tetragonal ScCuOS(100) slab (space group P4/nmm), 14.4 Å thick layer by OFR2 (remark: doubtful: it includes the strain energy of another functional's geometry) => surface formation energy 0.76 J m⁻²
inverse Heusler Fe2CoSi(110) slab, 7.8 Å thick layer by r2SCAN meta-GGA => surface formation energy 2.29 J m⁻²
Hf2ZrNbN4 (space group R-3m), (11-20) surface, 4.7 Å film by DFT-LDA (remark: doubtful: it includes the strain energy of another functional's geometry) => surface formation energy 3.24 J m⁻²
Ir2Pt (space group Cmcm), (010) surface, 11.6 Å film by vdW-DF (remark: doubtful: it includes the strain energy of another functional's geometry) => surface formation energy 2.13 J m⁻²